With HSE06, we obtain for orthorhombic cesium metaphosphate (CsPO3) in Immm an atomic volume of 22.9 Å³/atom.
With EAM (force field), we obtain for hexagonal Al2 Cu1 Pt1 Ti2 in P-6m2 an atomic volume of 16.0 Å³/atom.
With rVV10, we obtain for monoclinic Ge3 O4 in P2_1/c ([001] axis strained uniaxially by -0.75%) an atomic volume of 13.7 Å³/atom.
Calculations on H4SnNCl3 in R3 with r²SCAN yield an atomic volume of 20.3 Å³/atom.
With rSCAN, we obtain for rhombohedral La1 S2 Y1 in R3m an atomic volume of 23.6 Å³/atom.
With PBEsol, we obtain for PtAgIn6 in P-6m2 an atomic volume of 22.7 Å³/atom.
With MS-B86bl, we obtain for tetragonal Ga3 Mg2 Si1 Y6 in I4mm an atomic volume of 24.2 Å³/atom.
Calculations on Be2SnGeAs4 in I-4 (+1% biaxial strain in the (001) plane) with HSE06 yield an atomic volume of 21.2 Å³/atom.